{"formula": "TiMo₂NiGe₈", "sg": "Pm, monoclinic", "xc": "LAK", "N(E) within ~0.4 eV of E_F [states/eV per atom]": 0.312}
{"formula": "IrCo₃", "sg": "P6̄m2, hexagonal", "case": "manganese-for-iridium substitution (MnIr), 25% Mn", "xc": "r2SCAN", "N(E) within ~0.4 eV of E_F [states/eV per atom]": 0.819, "spin polarization P close to the Fermi level [%]": -49.98, "net spin magnetic moment per cell [μB]": 26.56, "maximum site-projected spin moment [μB]": 3.329}
{"formula": "NbWS₂Te₂", "sg": "P3m1, trigonal", "xc": "r2SCAN+rVV10", "remark": "doubtful: the average over energy may be far from the value at the Fermi level itself, and can even change the other way", "N(E) within ~0.4 eV of E_F [states/eV per atom]": 0.434}
{"formula": "Ga₁₃Ge₂", "sg": "R3̄m, rhombohedral", "case": "chlorine-for-gallium substitution (ClGa) (next to 2 Ge), 1 in 26", "xc": "PBE", "remark": "doubtful", "N(E) within ~0.4 eV of E_F [states/eV per atom]": 0.271}
{"formula": "Zr₂CN", "sg": "P4/mmm, tetragonal", "xc": "PBE", "N(E) within ~0.4 eV of E_F [states/eV per atom]": 0.246}
{"formula": "VGe₃", "sg": "Pm3̄n, cubic", "case": "neutral interstitial hydrogen (Hᵢ), 32-atom cell", "xc": "r2SCAN", "N(E) within ~0.4 eV of E_F [states/eV per atom]": 0.477, "spin polarization P close to the Fermi level [%]": -14.02, "net spin magnetic moment per cell [μB]": 13.98, "maximum site-projected spin moment [μB]": 1.667}
{"formula": "Si₄Ge₃C", "sg": "R3m, rhombohedral", "case": "under +3% of biaxial strain in the (111) plane", "xc": "PBE", "N(E) within ~0.4 eV of E_F [states/eV per atom]": 0.097}
{"formula": "VNbC2", "sg": "P-6m2", "case": "neutral V vacancy, 36-atom cell", "xc": "PBEsol", "N(E) within ~0.4 eV of E_F [states/eV per atom]": 0.636}
{"formula": "PtCuAl₄", "sg": "R3̄m, rhombohedral", "xc": "optB86b-vdW", "N(E) within ~0.4 eV of E_F [states/eV per atom]": 0.350}
{"formula": "Hf₅Ga₃", "sg": "P6₃/mcm, hexagonal", "xc": "PBEsol", "remark": "doubtful: the average over energy may be far from the value at the Fermi level itself, and can even change the other way", "N(E) within ~0.4 eV of E_F [states/eV per atom]": 0.672}
{"formula": "LaPd₂Sb₂", "sg": "P4/nmm, tetragonal", "xc": "PBE", "N(E) within ~0.4 eV of E_F [states/eV per atom]": 0.419}
{"formula": "RbCu₄S₃", "sg": "P4/mmm, tetragonal", "case": "neutral rubidium vacancy (VRb), 32-atom cell", "xc": "TPSS", "remark": "doubtful", "N(E) within ~0.4 eV of E_F [states/eV per atom]": 0.494}
{"formula": "Hf₅Zr₂N₇", "sg": "C2/m, monoclinic", "case": "oxygen-for-nitrogen substitution (ON) (site 3 of 4), 14.3% O", "xc": "r2SCAN", "N(E) within ~0.4 eV of E_F [states/eV per atom]": 0.311}
{"formula": "TiTa₂NbC₄", "sg": "Cmmm, orthorhombic", "case": "boron-for-carbon substitution (BC) (next to 1 Nb, 4 Ta and 1 Ti), 6.25% B", "xc": "r2SCAN", "N(E) within ~0.4 eV of E_F [states/eV per atom]": 0.302}
{"formula": "Hf3Zr2C5", "sg": "R-3m", "case": "P substituting for C (next to 6 Zr), 6.67% P", "xc": "PBE", "N(E) within ~0.4 eV of E_F [states/eV per atom]": 0.161}
{"formula": "Hf₃TiC₄", "sg": "R3̄m, rhombohedral", "case": "neutral hafnium vacancy (VHf) (site 1 of 2), 32-atom cell", "xc": "LDA", "N(E) within ~0.4 eV of E_F [states/eV per atom]": 0.288}
{"formula": "GeSi₂C₂Sn", "sg": "I4̄m2, tetragonal", "case": "phosphorus-for-tin substitution (PSn), 1 in 5", "xc": "r2SCAN", "N(E) within ~0.4 eV of E_F [states/eV per atom]": 0.100}
{"formula": "ZrTi₂N₃", "sg": "P3̄m1, trigonal", "xc": "LAK", "N(E) within ~0.4 eV of E_F [states/eV per atom]": 0.362}
{"formula": "Mo₄Cr₄CN₇", "sg": "P3m1, trigonal", "case": "indium-for-chromium substitution (InCr) (site 4 of 4), 25% In", "xc": "rev-vdW-DF2", "remark": "doubtful", "N(E) within ~0.4 eV of E_F [states/eV per atom]": 0.518}
{"formula": "ZrTi₃N₄", "sg": "Pm3̄m, cubic", "case": "lead-for-zirconium substitution (PbZr), 1 in 4", "xc": "r2SCAN+rVV10", "N(E) within ~0.4 eV of E_F [states/eV per atom]": 0.406}
{"formula": "LiGe", "sg": "I41/amd", "case": "Si substituting for Ge (site 1 of 2), 16.7% Si", "xc": "PBEsol", "N(E) within ~0.4 eV of E_F [states/eV per atom]": 0.215}
{"formula": "Be₃Y₂As₄", "sg": "P6̄m2, hexagonal", "xc": "PBE", "remark": "doubtful", "N(E) within ~0.4 eV of E_F [states/eV per atom]": 0.204}
{"formula": "Sn2GeTe4Se2", "case": "sheet", "xc": "r2SCAN", "N(E) within ~0.4 eV of E_F [states/eV per atom]": 0.361, "mixing enthalpy ΔH_mix with respect to Sn₂GeSe₆ and Sn₂GeTe₆ in the same 2D structure [meV per atom]": 5.327}
{"formula": "CuOsO₃", "sg": "R3̄c, rhombohedral", "xc": "LDA", "N(E) within ~0.4 eV of E_F [states/eV per atom]": 0.700}